| Compound | Symmetry | Case | Method | Result |
|---|---|---|---|---|
| NiCuAl2 | P4/mmm | - | WC | density of states within about 0.4 eV of the Fermi level 0.240 states/eV per atom |
| ordered Hf0.25Zr0.25Ti0.5N | Pmmm, no. 47 | point defect Hf_Zr⁰, 32-atom host supercell | r²SCAN | density of states within about 0.4 eV of the Fermi level 0.401 states/eV per atom |
| nickel monoaluminide | R-3m, no. 166 | - | r²SCAN | density of states within about 0.4 eV of the Fermi level 0.428 states/eV per atom |
| ordered MoSi0.5Ge1.5 | Pmc21, no. 26 | - | GGA-PBEsol | density of states within about 0.4 eV of the Fermi level 0.133 states/eV per atom |
| LiPd4AgAl2 | R-3m | - | GGA-PBEsol | density of states within about 0.4 eV of the Fermi level 0.367 states/eV per atom |
| TiGeSi | C2/c, no. 15 | - | LDA | density of states within about 0.4 eV of the Fermi level 0.374 states/eV per atom |
| ordered Ta0.5Nb0.5MoP2 | Amm2, no. 38 | point defect Pb_Mo (site 1 of 2), on 1 of 6 sublattice sites | vdW-DF-cx | density of states within about 0.4 eV of the Fermi level 0.449 states/eV per atom |
| Si3C | P3m1, no. 156 | point defect P_C, 25% P doping | GGA-PBEsol | density of states within about 0.4 eV of the Fermi level 0.182 states/eV per atom |
| Cd2Al5 | I4/mmm, no. 139 | - | GGA-PBEsol | density of states within about 0.4 eV of the Fermi level 0.385 states/eV per atom |
| TiSSe | P3m1 | neutral Se vacancy, 27-atom cell | r2SCAN+rVV10 | density of states within about 0.4 eV of the Fermi level 0.355 states/eV per atom |
| alpha-tantalum hemicarbide | P-3m1, no. 164 | - | GGA-PBEsol | density of states within about 0.4 eV of the Fermi level 0.302 states/eV per atom |
| Si3Ge2C7 | Cm, no. 8 | - | LDA | density of states within about 0.4 eV of the Fermi level 0.124 states/eV per atom |
| Y6FeCu3 | P-6, no. 174 | - | PBE+rVV10L | density of states within about 0.4 eV of the Fermi level 1.122 states/eV per atom; spin polarisation near the Fermi level -4.64 %; largest spin moment on one atom 1.658 μB |
| Mn3Ni2Si | Fd-3m, no. 227 | point defect Si_Ni⁰, 24-atom host supercell | AM05 | density of states within about 0.4 eV of the Fermi level 0.813 states/eV per atom; spin polarisation near the Fermi level -20.37 %; net spin moment of the cell 40.09 μB; largest spin moment on one atom 3.237 μB |
| Fe3CoNi8 | Pmmm, no. 47 | point defect Al_Ni (site 2 of 5), 12.5% Al doping | GGA-PBEsol | density of states within about 0.4 eV of the Fermi level 0.937 states/eV per atom; spin polarisation near the Fermi level -53.76 %; largest spin moment on one atom 2.818 μB |
| PtPdTe4 | P-3m1, no. 164 | - | r²SCAN | density of states within about 0.4 eV of the Fermi level 0.408 states/eV per atom |